Computed values

[HISS+SOC] thorium chloride ThCl4 in I4_1/a, No. 88, (110) facet, film thickness 9.1 Å: ionization potential = 9.81 eV
[r2SCAN] Mg-La-Pd compound Mg3La2Pd2 in C2/m, No. 12: lattice constant a = 10.54 Å, lattice constant b = 4.392 Å, lattice constant c = 7.877 Å, density = 5.594 g/cm³, mean distance to the nearest neighbour = 2.871 Å, β of the conventional cell = 113.4 °